Simulation summary

compound, symmetry, method, remark, formation energy referenced to the Imm2 phases of Li3BrI2 and Li3BrCl2 [meV/atom]
Li6Br2ICl3, P1, r²SCAN+D3(BJ), doubtful: it includes the strain energy of another functional's geometry, 10.21
Li6Br2I3Cl, P1, HSE06, doubtful: it includes the strain energy of another functional's geometry, 6.897